Calculated properties

r2SCAN run on CrGaTl2O6 [C2/m] finished: bare plasma frequency ωpl = 0.41 eV, r.m.s. Fermi speed = 1.87 ×10⁵ m/s, resistivity–mean free path product (ρλ) = 759 ×10⁻¹⁶ Ω m², minimum plasma frequency = 0.40 eV, maximum plasma frequency = 0.43 eV, ρλ along the most favorable axis = 674 ×10⁻¹⁶ Ω m²
r2SCAN run on AlZn3Sr4 [Pmm2] finished: elastic stiffness C11 = 61.0 GPa, elastic stiffness C12 = 17.1 GPa, elastic stiffness C13 = 15.8 GPa, elastic stiffness C22 = 39.3 GPa, elastic stiffness C23 = 24.9 GPa, elastic stiffness C33 = 36.4 GPa